According to DFT (PBEsol), ordered Ba0.75Ca0.25S (space group P4/mmm, No. 123) has a B0 of 48 GPa.
Experimentally, unstrained CoGe2 (phase not stated) has a band gap of 0 eV (metallic, no gap). According to hybrid DFT (HSE06), CoGe2 (space group C2/m, No. 12) (+3% biaxial strain in the (001) plane, other dimensions held) has a calculated energy band gap of 0.00 eV.